Relaxed structures from a DFT study of these cases:
- MoCl5 adsorbed on a full inhibitor layer of aniline (bound by aniline → C6H6N* + ½ H2; 3.5 per nm²) on W(110), with half a layer of O in threefold hollows (2×1)
- the reaction MoCl5 → MoCl4* + Cl* at a full inhibitor layer of aniline (bound by aniline → C6H6N* + ½ H2; 3.5 per nm²) on W(110), with half a layer of O in threefold hollows (2×1)
- the reaction [C6H6N]* + MoCl5 → Cl* + [C6H6N]MoCl4 at a full inhibitor layer of aniline (bound by aniline → C6H6N* + ½ H2; 3.5 per nm²) on W(110), with half a layer of O in threefold hollows (2×1)
- MoCl5 adsorbed on a full inhibitor layer of aniline (bound by aniline → C6H6N* + ½ H2; 3.5 per nm²), less one molecule per cell, on W(110), with half a layer of O in threefold hollows (2×1)
- the reaction MoCl5 → MoCl4* + Cl* at a full inhibitor layer of aniline (bound by aniline → C6H6N* + ½ H2; 3.5 per nm²), less one molecule per cell, on W(110), with half a layer of O in threefold hollows (2×1)

They can include metastable forms and reference structures, such as a clean host or a free molecule. Learned potentials proposed many of the starting structures, and made any amorphous part.

A slab (C30Cl5H30MoN5O12W96, net moment 2 μB), relaxed in r2SCAN+rVV10 with the first 48 atoms held:
179
Lattice="13.7798 0 0 -3.9889 12.308 0 0 0 25" pbc="T T F"
W 4.714 0.513 6
W 11.604 0.513 6
W 0.363 1.538 6
W 7.253 1.538 6
W 2.901 2.564 6
W 9.791 2.564 6
W 5.439 3.59 6
W 12.329 3.59 6
W 1.088 4.615 6
W 7.978 4.615 6
W 3.626 5.641 6
W 10.516 5.641 6
W -0.725 6.667 6
W 6.165 6.667 6
W 1.813 7.692 6
W 8.703 7.692 6
W -2.538 8.718 6
W 4.351 8.718 6
W 0 9.744 6
W 6.89 9.744 6
W 2.538 10.77 6
W 9.428 10.77 6
W -1.813 11.795 6
W 5.077 11.795 6
W 0 0 8.235
W 6.89 0 8.235
W 2.538 1.026 8.235
W 9.428 1.026 8.235
W 5.077 2.051 8.235
W 11.967 2.051 8.235
W 0.725 3.077 8.235
W 7.615 3.077 8.235
W 3.264 4.103 8.235
W 10.154 4.103 8.235
W -1.088 5.128 8.235
W 5.802 5.128 8.235
W 1.45 6.154 8.235
W 8.34 6.154 8.235
W 3.989 7.18 8.235
W 10.879 7.18 8.235
W -0.363 8.205 8.235
W 6.527 8.205 8.235
W 2.176 9.231 8.235
W 9.066 9.231 8.235
W -2.176 10.257 8.235
W 4.714 10.257 8.235
W 0.363 11.282 8.235
W 7.253 11.282 8.235
W -2.551 8.724 10.44
W 2.517 10.773 10.448
W 4.715 0.507 10.464
W 11.603 0.509 10.46
W 0.354 1.528 10.495
W 7.248 1.533 10.487
W 2.874 2.563 10.459
W 9.774 2.574 10.458
W 5.427 3.594 10.488
W 12.318 3.596 10.494
W 1.085 4.617 10.499
W 7.984 4.62 10.471
W 3.604 5.637 10.498
W 10.528 5.645 10.512
W -0.735 6.659 10.463
W 6.138 6.664 10.452
W 1.816 7.695 10.49
W 8.685 7.703 10.483
W 4.353 8.717 10.467
W -0.012 9.736 10.473
W 6.883 9.732 10.485
W 9.407 10.769 10.46
W -1.828 11.798 10.49
W 5.064 11.802 10.487
W 4.966 2.151 12.61
W 11.857 2.154 12.59
W 8.205 6.257 12.603
W -0.47 8.293 12.618
W -2.281 10.326 12.644
W 4.603 10.366 12.611
W 6.804 0.012 12.747
W 2.564 0.986 12.679
W 9.455 1.018 12.679
W 7.68 3.076 12.75
W 5.825 5.11 12.682
W 1.361 6.267 12.689
W 4.042 7.168 12.748
W 10.92 7.176 12.694
W 2.216 9.215 12.676
W 9.094 9.217 12.681
W 0.415 11.269 12.749
W 7.293 11.268 12.74
W 13.683 0.002 12.756
W 0.777 3.04 12.776
W 3.19 4.083 12.761
W 10.083 4.113 12.8
W -1.053 5.159 12.768
W 6.445 8.218 12.751
O 9.288 7.506 13.828
O 0.591 9.501 13.846
O 0.971 1.287 13.884
O 7.855 1.322 13.874
O -0.916 3.35 13.881
O 6.005 3.407 13.853
O 4.238 5.419 13.886
O 11.067 5.517 13.897
O 2.412 7.568 13.879
O 7.504 9.528 13.88
O -1.269 11.601 13.865
O 5.624 11.62 13.855
N 2.023 3.701 14.496
N 8.808 3.837 14.511
N 5.184 7.978 14.469
N 1.539 12.081 14.463
N 8.391 12.104 14.452
H 11.791 0.586 14.729
H 4.93 0.54 14.782
H 4.577 8.733 14.799
H 1.507 4.489 14.878
H 8.248 4.62 14.851
Cl 0.084 5.947 14.964
H 11.2 2.896 15.346
H 4.491 2.986 15.348
H 7.674 7.433 15.385
H 4.025 11.52 15.373
C 2.364 2.915 15.642
C 9.075 3.002 15.643
C 5.546 7.198 15.621
Cl -1.802 8.489 15.632
C 1.899 11.344 15.642
H -2.978 11.828 15.626
C 8.697 11.402 15.673
C 10.357 2.527 15.917
C 3.684 2.583 15.947
C 6.881 6.944 15.936
H 6.644 10.884 16.002
C 3.23 11.098 15.972
H 3.499 6.88 16.177
H -0.15 11.101 16.226
C 9.995 11.35 16.168
H 0.318 2.808 16.275
H 7.023 3.015 16.261
C 4.534 6.674 16.426
C 7.65 10.829 16.401
C 1.341 2.535 16.514
C 8.018 2.642 16.481
C 0.883 10.907 16.495
C 10.571 1.671 16.996
C 7.197 6.121 17.016
C 3.968 1.833 17.086
Mo -0.964 6.981 17.136
C 3.539 10.384 17.129
H 11.574 1.321 17.212
H 4.999 1.581 17.315
Cl 11.621 5.096 17.331
H 8.238 5.936 17.259
H 4.579 10.201 17.378
C 10.243 10.719 17.384
C 4.855 5.86 17.502
C 8.238 1.791 17.553
C 7.909 10.194 17.604
C 1.634 1.801 17.653
C 1.201 10.223 17.658
C 9.512 1.287 17.806
C 6.186 5.565 17.79
H -2.524 10.679 17.768
C 2.946 1.428 17.934
Cl 1.157 6.759 17.898
C 2.529 9.944 17.972
H 4.059 5.437 18.104
C 9.21 10.134 18.1
H 7.408 1.501 18.188
H 7.097 9.732 18.154
H 0.831 1.502 18.316
H 0.408 9.889 18.318
H 9.678 0.614 18.638
H 6.434 4.917 18.623
H 3.17 0.841 18.816
H 2.77 9.389 18.87
Cl -1.776 8.011 19.014
H 9.417 9.628 19.035

A slab (C30Cl5H30MoN5O12W96, net moment 2 μB), relaxed in r2SCAN+rVV10 with the first 48 atoms held:
179
Lattice="13.7798 0 0 -3.9889 12.308 0 0 0 25" pbc="T T F"
W 4.714 0.513 6
W 11.604 0.513 6
W 0.363 1.538 6
W 7.253 1.538 6
W 2.901 2.564 6
W 9.791 2.564 6
W 5.439 3.59 6
W 12.329 3.59 6
W 1.088 4.615 6
W 7.978 4.615 6
W 3.626 5.641 6
W 10.516 5.641 6
W -0.725 6.667 6
W 6.165 6.667 6
W 1.813 7.692 6
W 8.703 7.692 6
W -2.538 8.718 6
W 4.351 8.718 6
W 0 9.744 6
W 6.89 9.744 6
W 2.538 10.77 6
W 9.428 10.77 6
W -1.813 11.795 6
W 5.077 11.795 6
W 0 0 8.235
W 6.89 0 8.235
W 2.538 1.026 8.235
W 9.428 1.026 8.235
W 5.077 2.051 8.235
W 11.967 2.051 8.235
W 0.725 3.077 8.235
W 7.615 3.077 8.235
W 3.264 4.103 8.235
W 10.154 4.103 8.235
W -1.088 5.128 8.235
W 5.802 5.128 8.235
W 1.45 6.154 8.235
W 8.34 6.154 8.235
W 3.989 7.18 8.235
W 10.879 7.18 8.235
W -0.363 8.205 8.235
W 6.527 8.205 8.235
W 2.176 9.231 8.235
W 9.066 9.231 8.235
W -2.176 10.257 8.235
W 4.714 10.257 8.235
W 0.363 11.282 8.235
W 7.253 11.282 8.235
W -2.551 8.725 10.439
W 2.517 10.773 10.449
W 4.715 0.508 10.465
W 11.602 0.509 10.46
W 0.354 1.529 10.495
W 7.248 1.534 10.487
W 2.874 2.563 10.46
W 9.774 2.574 10.458
W 5.427 3.594 10.488
W 12.319 3.596 10.493
W 1.085 4.617 10.5
W 7.984 4.621 10.471
W 3.604 5.637 10.498
W 10.528 5.646 10.511
W -0.735 6.659 10.462
W 6.138 6.664 10.452
W 1.816 7.695 10.49
W 8.685 7.703 10.481
W 4.352 8.718 10.467
W -0.012 9.736 10.472
W 6.882 9.732 10.485
W 9.407 10.77 10.46
W -1.827 11.798 10.49
W 5.064 11.802 10.486
W 4.965 2.153 12.61
W 11.856 2.154 12.59
W 8.205 6.26 12.602
W -0.471 8.294 12.616
W -2.282 10.326 12.643
W 4.602 10.368 12.611
W 6.803 0.013 12.746
W 2.563 0.986 12.679
W 9.454 1.018 12.679
W 7.68 3.076 12.75
W 5.825 5.111 12.682
W 1.361 6.268 12.69
W 4.041 7.168 12.748
W 10.92 7.175 12.693
W 2.214 9.215 12.676
W 9.093 9.216 12.68
W 0.414 11.269 12.749
W 7.292 11.267 12.74
W 13.682 0.003 12.755
W 0.777 3.04 12.777
W 3.189 4.085 12.762
W 10.083 4.113 12.798
W -1.053 5.158 12.768
W 6.444 8.219 12.75
O 9.289 7.506 13.828
O 0.59 9.502 13.846
O 0.97 1.287 13.885
O 7.854 1.322 13.875
O -0.918 3.35 13.881
O 6.005 3.408 13.852
O 4.237 5.42 13.888
O 11.066 5.518 13.895
O 2.409 7.568 13.88
O 7.503 9.528 13.881
O -1.27 11.601 13.865
O 5.623 11.621 13.855
N 2.02 3.701 14.497
N 8.81 3.839 14.509
N 5.179 7.986 14.466
N 1.537 12.085 14.461
N 8.389 12.105 14.451
H 11.79 0.588 14.727
H 4.93 0.546 14.779
H 8.251 4.625 14.846
H 4.57 8.742 14.791
H 1.508 4.491 14.882
Cl 0.079 5.952 14.967
H 11.198 2.883 15.338
H 4.494 3.019 15.355
H 7.667 7.45 15.391
H 4.021 11.524 15.379
C 2.367 2.912 15.641
C 9.076 3.009 15.644
C 5.54 7.214 15.624
C 1.894 11.348 15.641
H -2.981 11.821 15.627
Cl -1.794 8.506 15.66
C 8.693 11.404 15.673
C 10.354 2.526 15.916
C 3.691 2.601 15.949
C 6.874 6.966 15.945
H 6.637 10.894 16.002
C 3.224 11.1 15.974
H 3.491 6.897 16.176
H -0.156 11.104 16.217
C 9.99 11.348 16.169
H 0.32 2.76 16.259
H 7.027 3.048 16.274
C 4.526 6.695 16.43
C 7.643 10.837 16.402
C 1.347 2.506 16.503
C 8.02 2.667 16.491
C 0.875 10.908 16.488
C 10.566 1.678 17.002
C 7.188 6.156 17.035
C 3.984 1.847 17.084
Mo -0.975 6.976 17.142
C 3.528 10.38 17.128
H 11.568 1.323 17.217
H 5.017 1.611 17.316
Cl 11.568 5.118 17.307
H 8.229 5.976 17.284
H 4.567 10.196 17.382
C 10.235 10.72 17.388
C 4.845 5.892 17.515
C 1.648 1.768 17.638
C 8.238 1.823 17.569
C 1.188 10.216 17.647
C 7.899 10.204 17.607
C 9.508 1.311 17.821
C 6.176 5.605 17.812
H -2.533 10.679 17.773
C 2.965 1.419 17.924
Cl 1.139 6.715 17.915
C 2.515 9.934 17.965
H 4.048 5.473 18.119
C 9.198 10.141 18.105
H 7.408 1.547 18.211
H 7.084 9.746 18.157
H 0.847 1.446 18.293
H 0.392 9.879 18.303
H 9.674 0.645 18.659
H 6.422 4.968 18.653
H 3.195 0.829 18.803
H 2.752 9.374 18.861
Cl -1.77 8.002 19.029
H 9.402 9.638 19.041

A slab (C30Cl5H30MoN5O12W96, net moment 2.4 μB), relaxed in r2SCAN+rVV10 with the first 48 atoms held:
179
Lattice="13.7798 0 0 -3.9889 12.308 0 0 0 25" pbc="T T F"
W 4.714 0.513 6
W 11.604 0.513 6
W 0.363 1.538 6
W 7.253 1.538 6
W 2.901 2.564 6
W 9.791 2.564 6
W 5.439 3.59 6
W 12.329 3.59 6
W 1.088 4.615 6
W 7.978 4.615 6
W 3.626 5.641 6
W 10.516 5.641 6
W -0.725 6.667 6
W 6.165 6.667 6
W 1.813 7.692 6
W 8.703 7.692 6
W -2.538 8.718 6
W 4.351 8.718 6
W 0 9.744 6
W 6.89 9.744 6
W 2.538 10.77 6
W 9.428 10.77 6
W -1.813 11.795 6
W 5.077 11.795 6
W 0 0 8.235
W 6.89 0 8.235
W 2.538 1.026 8.235
W 9.428 1.026 8.235
W 5.077 2.051 8.235
W 11.967 2.051 8.235
W 0.725 3.077 8.235
W 7.615 3.077 8.235
W 3.264 4.103 8.235
W 10.154 4.103 8.235
W -1.088 5.128 8.235
W 5.802 5.128 8.235
W 1.45 6.154 8.235
W 8.34 6.154 8.235
W 3.989 7.18 8.235
W 10.879 7.18 8.235
W -0.363 8.205 8.235
W 6.527 8.205 8.235
W 2.176 9.231 8.235
W 9.066 9.231 8.235
W -2.176 10.257 8.235
W 4.714 10.257 8.235
W 0.363 11.282 8.235
W 7.253 11.282 8.235
W 2.873 2.571 10.444
W 2.515 10.775 10.437
W 4.708 0.51 10.458
W 11.606 0.512 10.469
W 0.353 1.529 10.499
W 7.248 1.531 10.483
W 9.777 2.574 10.458
W 5.426 3.593 10.482
W 12.314 3.595 10.497
W 1.078 4.615 10.486
W 7.982 4.617 10.475
W 3.609 5.634 10.482
W 10.525 5.643 10.506
W -0.738 6.664 10.469
W 6.143 6.662 10.455
W 1.804 7.702 10.477
W 8.682 7.703 10.49
W -2.545 8.732 10.461
W 4.364 8.717 10.46
W -0.025 9.734 10.501
W 6.884 9.726 10.495
W 9.41 10.769 10.473
W -1.828 11.805 10.491
W 5.069 11.801 10.481
W 4.958 2.156 12.597
W 11.85 2.175 12.61
W 8.184 6.246 12.607
W 1.378 6.261 12.637
W 2.212 9.233 12.64
W 4.597 10.372 12.597
W 6.789 0.015 12.727
W 2.559 1.004 12.664
W 9.449 1.009 12.666
W 5.825 5.113 12.687
W 10.867 7.144 12.658
W 4.037 7.179 12.711
W -0.472 8.263 12.723
W 9.048 9.207 12.691
W -2.325 10.323 12.701
W 0.397 11.276 12.737
W 7.288 11.25 12.745
W 13.692 0.013 12.763
W 0.77 3.058 12.765
W 7.674 3.063 12.751
W 3.185 4.099 12.75
W 10.076 4.104 12.799
W -1.088 5.159 12.768
W 6.445 8.198 12.803
O 5.994 3.396 13.849
O 2.423 7.577 13.823
O 5.616 11.619 13.846
O 0.975 1.32 13.879
O 7.847 1.293 13.853
O -0.895 3.389 13.892
O 4.22 5.43 13.869
O 9.294 7.448 13.941
O 0.656 9.543 13.851
O 7.497 9.547 13.925
O -1.248 11.678 13.87
O 11.047 5.523 14.005
N 1.512 12.128 14.436
N 8.344 12.251 14.409
N 8.835 3.693 14.48
N 1.973 3.802 14.48
N 5.096 8.032 14.473
H 11.671 0.72 14.557
H 4.876 0.578 14.724
Cl 0.085 6.261 14.734
H 4.551 8.873 14.681
H 1.434 4.6 14.806
Cl -1.852 8.931 14.823
H 8.363 4.5 14.896
H 4.406 2.87 15.255
H 11.292 3.109 15.44
H 3.981 11.668 15.445
H 6.99 6.402 15.547
C 9.163 2.861 15.609
C 1.853 11.425 15.645
H 0.915 0.023 15.75
C 2.314 3.107 15.68
Mo 10.454 7.008 15.734
C 5.029 7.256 15.675
C 8.619 11.805 15.756
C 3.601 2.642 15.942
C 10.483 2.659 16.003
C 3.179 11.241 16.032
H 7.099 2.571 16.094
C 6.04 6.391 16.069
H 3.059 7.997 16.12
H -0.207 11.107 16.147
H 6.577 11.229 16.054
C 9.873 11.97 16.338
C 8.122 2.396 16.41
C 3.845 7.317 16.419
H 0.33 3.36 16.464
C 0.82 10.958 16.459
C 7.544 11.356 16.525
C 1.329 2.983 16.664
Cl 9.118 5.513 16.873
Cl 9.41 8.676 16.852
C 5.84 5.538 17.149
C 3.887 2.015 17.152
C 10.757 2.003 17.199
C 3.465 10.575 17.221
H 4.895 1.664 17.346
Cl -1.636 6.566 17.266
H 6.634 4.864 17.445
H 11.787 1.867 17.511
C 3.657 6.472 17.501
H 4.499 10.438 17.517
C 8.402 1.747 17.602
C 1.115 10.294 17.641
C -3.747 11.715 17.695
C 1.629 2.387 17.878
C 4.646 5.561 17.857
C 7.716 11.111 17.877
C 9.72 1.552 18.003
C 2.439 10.097 18.025
C 2.904 1.882 18.122
H 2.724 6.516 18.053
H -2.769 11.841 18.142
H 7.587 1.39 18.223
H 0.305 9.915 18.255
H 6.879 10.762 18.47
C 8.958 11.307 18.472
H 0.856 2.301 18.633
H 4.492 4.884 18.688
H 9.937 1.053 18.939
H 2.668 9.567 18.942
H 3.133 1.408 19.069
H 9.093 11.108 19.528

A slab (C30H30N5O12W96), relaxed in r2SCAN+rVV10 with the first 48 atoms held:
173
Lattice="13.7798 0 0 -3.9889 12.308 0 0 0 27.5" pbc="T T F"
W 4.714 0.513 6
W 11.604 0.513 6
W 0.363 1.538 6
W 7.253 1.538 6
W 2.901 2.564 6
W 9.791 2.564 6
W 5.439 3.59 6
W 12.329 3.59 6
W 1.088 4.615 6
W 7.978 4.615 6
W 3.626 5.641 6
W 10.516 5.641 6
W -0.725 6.667 6
W 6.165 6.667 6
W 1.813 7.692 6
W 8.703 7.692 6
W -2.538 8.718 6
W 4.351 8.718 6
W 0 9.744 6
W 6.89 9.744 6
W 2.538 10.77 6
W 9.428 10.77 6
W -1.813 11.795 6
W 5.077 11.795 6
W 0 0 8.235
W 6.89 0 8.235
W 2.538 1.026 8.235
W 9.428 1.026 8.235
W 5.077 2.051 8.235
W 11.967 2.051 8.235
W 0.725 3.077 8.235
W 7.615 3.077 8.235
W 3.264 4.103 8.235
W 10.154 4.103 8.235
W -1.088 5.128 8.235
W 5.802 5.128 8.235
W 1.45 6.154 8.235
W 8.34 6.154 8.235
W 3.989 7.18 8.235
W 10.879 7.18 8.235
W -0.363 8.205 8.235
W 6.527 8.205 8.235
W 2.176 9.231 8.235
W 9.066 9.231 8.235
W -2.176 10.257 8.235
W 4.714 10.257 8.235
W 0.363 11.282 8.235
W 7.253 11.282 8.235
W -0.741 6.665 10.44
W -2.552 8.727 10.447
W 4.714 0.506 10.469
W 11.604 0.514 10.469
W 0.352 1.528 10.492
W 7.247 1.532 10.491
W 2.875 2.562 10.458
W 9.773 2.575 10.464
W 5.429 3.593 10.489
W 12.317 3.601 10.494
W 1.088 4.613 10.473
W 7.981 4.621 10.473
W 3.617 5.631 10.493
W 10.517 5.65 10.507
W 6.138 6.666 10.457
W 1.815 7.69 10.485
W 8.682 7.706 10.487
W 4.351 8.717 10.472
W -0.012 9.735 10.477
W 6.881 9.735 10.492
W 2.515 10.766 10.459
W 9.406 10.771 10.464
W -1.828 11.798 10.493
W 5.063 11.802 10.492
W 4.957 2.16 12.609
W 11.854 2.166 12.61
W 1.339 6.264 12.62
W 8.209 6.258 12.611
W -0.468 8.263 12.631
W -2.283 10.323 12.644
W 4.597 10.363 12.618
W 2.557 1.002 12.685
W 9.455 1.017 12.685
W -1.057 5.142 12.699
W 5.826 5.111 12.685
W 10.926 7.166 12.697
W 2.204 9.21 12.692
W 9.092 9.213 12.689
W 6.799 0.009 12.757
W 13.686 0.013 12.755
W 0.764 3.066 12.754
W 7.677 3.074 12.757
W 3.175 4.111 12.752
W 10.074 4.122 12.795
W 4.035 7.165 12.755
W 6.438 8.22 12.761
W 0.409 11.267 12.755
W 7.299 11.27 12.75
O 9.292 7.499 13.841
O 0.968 1.32 13.886
O 7.855 1.321 13.884
O -0.903 3.428 13.874
O 6 3.403 13.86
O 4.235 5.419 13.886
O 11.122 5.515 13.902
O 2.346 7.509 13.866
O 0.552 9.482 13.856
O 7.499 9.527 13.891
O -1.266 11.609 13.866
O 5.628 11.62 13.863
N 1.918 3.857 14.483
N 8.808 3.861 14.514
N 5.171 7.971 14.49
N 1.543 12.052 14.485
N 8.419 12.089 14.477
H 4.948 0.512 14.823
H 11.808 0.549 14.787
H 1.343 4.634 14.809
H 8.228 4.633 14.846
H 4.572 8.731 14.82
H 11.253 3.147 15.407
H 4.387 3.216 15.377
H 7.651 7.403 15.399
H -2.902 11.498 15.424
H 4.02 11.485 15.395
C 2.258 3.063 15.629
C 5.524 7.182 15.635
C 1.895 11.26 15.629
C 8.747 11.323 15.646
C 9.12 3.05 15.653
C 3.583 2.754 15.934
C 3.227 11 15.949
C 10.436 2.707 15.964
C 6.856 6.918 15.951
C 10.069 11.056 15.992
H 0.206 2.811 16.193
H 7.061 2.853 16.204
H 3.476 6.862 16.178
H -0.152 10.944 16.172
H 6.686 11.041 16.159
C 1.235 2.57 16.441
C 4.509 6.65 16.433
C 0.88 10.735 16.43
C 7.712 10.831 16.445
C 8.079 2.577 16.455
C 10.699 1.848 17.03
C 3.873 1.906 17.003
C 7.166 6.08 17.021
C 3.537 10.173 17.027
C 10.35 10.267 17.105
H 4.908 1.669 17.23
H 11.724 1.581 17.262
H 8.206 5.881 17.257
H 4.577 9.974 17.266
H -2.396 10.063 17.363
C 1.531 1.735 17.509
C 8.349 1.729 17.517
C 4.824 5.822 17.501
C 1.196 9.922 17.509
C 7.999 10.052 17.554
C 9.658 1.344 17.799
C 2.85 1.382 17.782
C 6.153 5.519 17.788
C 2.525 9.622 17.802
C 9.321 9.755 17.882
H 0.726 1.334 18.114
H 7.532 1.343 18.116
H 4.027 5.391 18.095
H 0.401 9.503 18.113
H 7.19 9.651 18.154
H 3.077 0.711 18.603
H 9.865 0.664 18.617
H 6.396 4.856 18.611
H 2.768 8.969 18.631
H 9.543 9.136 18.743
